Simulation summary

Crystal, Functional, Remark, Reaction energy (each species adsorbed separately) [eV]
*Al(C2H5)2Cl → *Al(C2H5)2 + *Cl on theta-CuAl2(001) (Al-terminated), RPBE//rev-vdW-DF2, this method puts whole depositions too far uphill, 0.28
*TaCl5 + *AlH2 → *TaCl4 + *AlH2Cl on Al-terminated Al3Ta(110), optB88-vdW//rev-vdW-DF2, this method puts whole depositions too far uphill; the program warned about an electronic state, -1.48